Computed values

Q: What does RPBE//rev-vdW-DF2 give for Ru(dmbd)(CO)3 adsorbed on Ru(0001) precovered with 7.5 H per nm² (1.59 nm² cell, dmbd: 2,3-dimethylbutadiene) (remark: the same calculation in rev-vdW-DF2 missed its lab check on clean surfaces; a ligand is bound by another atom than usual)?
A: The adsorption energy (negative if bound) is -0.57 eV.

Task: estimate the vdW-DF2 result for Pt(MeCp)Me3 adsorbed on W(110), with half a layer of O in threefold hollows (2×1) (adsorbed as the whole molecule, 0.88 per square nanometre) (remark: not checked against measurements).
Answer: adsorption energy (negative if bound) -0.71 eV

Q: What does RPBE//rev-vdW-DF2 give for tmeda adsorbed on Ni-terminated δ-Ni2Si(100) (axes b < a < c) (tmeda: tetramethylethylenediamine) (remark: the same calculation in rev-vdW-DF2 missed its lab check)?
A: The adsorption energy (negative if bound) is -0.77 eV and the formation energy (against CH4(g), NH3(g) and H2(g)) is 6.39 eV.

Q: What does rev-vdW-DF2 give for the C(CH$_2$CH$_3$)CH$_2$CH$_2$CHCHCH ring adsorbed on Mo(321) (remark: this method missed its lab check)?
A: The adsorption energy (negative if bound) is -2.98 eV and the formation energy (against CH4(g) and H2(g)) is 4.65 eV.